Calculated properties

| formula | symmetry | system | theory | remark | result | observed |
|---|---|---|---|---|---|---|
| trigonal LiAuSn2 | P-3m1 | - | DFT (PBEsol) | - | calculated electronic band gap 0.00 eV | - |
| orthorhombic ordered TaSi0.5Ge0.5 | Pmmm | - | DFT (PBE) | - | frequency of the lowest Γ-point optical mode (negative values denote imaginary frequencies) -91.21 1/cm | - |
| monoclinic TiSn2Si3O12 | P2 | ε_biax = +2% in the (100) plane | DFT (PBE) | - | calculated electronic band gap 3.45 eV | - |
| hexagonal Ag2B3 | P63/mmc | - | DFT (PBE) | doubtful | D(E) averaged from about 0.2 eV below to about 0.2 eV above E_F 0.346 states/eV per atom | - |
| triclinic SnHfSiO6 | P1 | - | DFT (PBEsol) | - | ρ_calc 5.014 g/cm3; average distance from each atom to its closest neighbor 1.761 angstrom; length of lattice vector a 5.299 angstrom; lattice constant b 5.304 angstrom; c lattice constant 5.478 angstrom; average distance from the Sn site to its 4 nearest neighbors 1.976 angstrom | - |
| 2H-SiC | P63mc | - | DFT-LDA | - | polycrystalline shear modulus in the Voigt-Reuss-Hill approximation 189.6 GPa; isotropic Young's modulus in the Voigt–Reuss–Hill (VRH) scheme 446.8 GPa; elastic stiffness coefficient c11 520.4 GPa; elastic stiffness coefficient c12 116.6 GPa; elastic stiffness coefficient c13 61.18 GPa | SiC (phase not stated): Young's modulus 440 GPa (ceramic, highly dense); SiC (α, P63mc): shear modulus 197 GPa |
| GeBi2Te4 | - | sheet, +2% uniaxial strain along a shortest lattice vector | r2SCAN meta-GGA | - | hole effective mass (harmonic mean over directions) 0.528 m₀; strain energy E_s 2.088 meV per atom; uniaxial membrane stress (negative in compression) 1.508 N/m | - |
| rhombohedral Ba2BiTaO6 | - | ε_biax = -0.8% in the (0001) plane | DFT (PBEsol) | - | length of lattice vector a 6.023 angstrom; c lattice constant 14.72 angstrom; ρ_calc 8.194 g/cm3; average distance from each atom to its closest neighbor 2.157 angstrom; shortest center-to-vertex distance in the Bi coordination polyhedron 2.327 angstrom; d_max from Bi to its first coordination shell 2.327 angstrom | - |
| rhombohedral ordered Sc0.4Al0.2Ga0.4N | R3m | - | r2SCAN meta-GGA | - | average volume per atom 10.0 A^3/atom | - |
| ScYAl2O6 | Fm-3m | - | MACE-MPA-0 (machine-learned potential) | - | polycrystalline shear modulus in the Voigt-Reuss-Hill approximation 125.2 GPa; isotropic Young's modulus in the Voigt–Reuss–Hill (VRH) scheme 311.4 GPa; elastic stiffness coefficient c11 375.7 GPa; elastic stiffness coefficient c12 115.7 GPa; elastic stiffness coefficient c44 122.2 GPa | - |
| WMoSe4 | Pmmn | -1.5% uniaxial strain along [001] | PET-OMAD-S+D3(BJ) (machine-learned potential) | - | average volume per atom 18.6 A^3/atom | - |
| L21 CrFe2Al | - | - | DFT (PBEsol) | doubtful | frequency of the lowest Γ-point optical mode (negative values denote imaginary frequencies) 226.8 1/cm | - |